Calculations on the (010) facet of orthorhombic Sr₃Rh₄ in Immm with DFT-PBEsol yield a work function of 2.53 eV.
Calculations on the (001) surface of RhZnAl2 in I4/mmm with DFT-r2SCAN yield a work function of 3.95 eV.
With r2SCAN+rVV10, we obtain for the (001) surface of TaWTe in P4/nmm a work function of 4.09 eV.
With DFT-r2SCAN, we obtain for the (112) facet of tetragonal VP₂ in I4/mcm a work function of 4.80 eV.
Calculations on the (130) facet of orthorhombic Hf₃Ni₂Si₃ in Cmcm (non-spin-polarized) with DFT-r2SCAN yield a work function of 4.32 eV.
Calculations on the (103) facet of tetragonal Sc₂ZrTaOs₄ in P4/mmm with DFT-r2SCAN yield a work function of 3.55 eV.
Calculations on the (100) facet of monoclinic Cs₂Cu₃O₄ in C2/m with r2SCAN+U+rVV10 yield a work function of 1.36 eV.
Calculations on the (11-20) surface of YHfRe3Os in P63mc with DFT-r2SCAN yield a work function of 4.05 eV.
With DFT-r2SCAN, we obtain for the (100) surface of ScCu in Cmcm a work function of 3.46 eV.
With DFT-r2SCAN, we obtain for the (112̄1) facet of trigonal Co₅Ge in P3̄m1 a work function of 4.46 eV.
With r2SCAN+rVV10, we obtain for the (101̄2) facet of trigonal NiPdSb₂ in P3̄m1 (non-spin-polarized) a work function of 4.85 eV.
Calculations on the (001) facet of orthorhombic HfGa in Cmcm with DFT-PBEsol yield a work function of 4.28 eV.
With r2SCAN+rVV10, we obtain for the (112) facet of tetragonal Ba₂Bi in I4/mmm a work function of 2.49 eV.
With DFT-PBEsol, we obtain for the (210) facet of tetragonal SrLa₂BeN₃ in P4/mmm a work function of 2.12 eV.
Calculations on the (211) facet of cubic Fe₆Al₂C in Fm3̄m with DFT-r2SCAN yield a work function of 4.47 eV.
With DFT-r2SCAN, we obtain for the (101̄2) facet of hexagonal Ta₄PtC₃ in P6₃/mmc a work function of 3.77 eV.
Calculations on the (101) surface of Sr3Ca3RhPd2 in Pnma with DFT-r2SCAN yield a work function of 2.61 eV.
Calculations on the (001) facet of orthorhombic Y₅As₄Te in Immm with r2SCAN+rVV10 yield a work function of 3.13 eV.
With DFT-r2SCAN, we obtain for the (212) surface of ZrInAl2 in P4/mmm a work function of 4.15 eV.
With DFT-r2SCAN, we obtain for the (01-15) surface of In2Al2C in R-3m a work function of 3.85 eV.
Calculations on the (010) facet of monoclinic LiB₃N in P2₁/c with DFT-r2SCAN yield a work function of 3.48 eV.
Calculations on the (110) facet of orthorhombic Sr₆Bi₃O in Cmc2₁ with r2SCAN+rVV10 yield a work function of 2.74 eV.
Calculations on the (010) facet of orthorhombic Ta₅CuAu₄ in Cmmm with DFT-PBEsol yield a work function of 4.82 eV.
Calculations on the (001) facet of tetragonal NdNiB in P4/nmm (non-spin-polarized) with DFT-r2SCAN yield a work function of 3.17 eV.
With RPBE, we obtain for the (310) facet of orthorhombic Dy₂Ir₃Ga₉ in Cmcm a work function of 3.50 eV.
With DFT-r2SCAN, we obtain for the (001) facet of monoclinic ThZr₅C₃N₃ in P2₁/m a work function of 1.77 eV.
Calculations on the (311̄) facet of monoclinic Zr₄N₂H in C2/m with DFT-r2SCAN yield a work function of 3.72 eV.
With DFT-r2SCAN, we obtain for the (100) facet of orthorhombic La₃GaN in Imma a work function of 2.29 eV.
Calculations on the (210) facet of antiperovskite Ni₃InN (non-spin-polarized) with DFT-r2SCAN yield a work function of 4.63 eV.
With DFT-r2SCAN, we obtain for the (104) facet of tetragonal Ta₃NbRe₄ in I4/mmm a work function of 4.10 eV.
Calculations on the (001) facet of tetragonal Ba₂FeO₄ in I4/mmm with DFT-r2SCAN yield a work function of 1.99 eV.
With DFT-r2SCAN, we obtain for the (001) surface of Ba3MgSn3 in Pmmn a work function of 1.74 eV.